CoRh (space group P-6m2) by GGA-PBE (remark: doubtful) -> density of states within about 0.2 eV of the Fermi level 1.033 states/eV per atom, Drude plasma energy (mean over directions) 6.252 eV, Drude plasma energy (along c) 5.426 eV, resistivity times mean free path, ρλ (along c) 6.359 10⁻¹⁶ Ω m²